Compound & Symmetry & Case & Theory & Remark & Surface energy per unit area [J/m²] \\
\hline
Ga$_2$TiZr$_2$ (101) surface & P4/mbm, No. 127 & 8.3 Å film & PET-OMat-S (machine-learned potential) & - & 1.83 \\
NaAuSe2 & P21/c & (010) surface, 16.7 Å film & r²SCAN & - & 0.74 \\
V4Fe5Al & P4/mmm & (101) surface, 11.1 Å film & r²SCAN & doubtful & 2.85 \\
Co$_2$Sn$_4$Zn (10-11) surface & R-3m, No. 166 & 7.2 Å film & HISS & doubtful: it includes the strain energy of another functional's geometry & 1.05 \\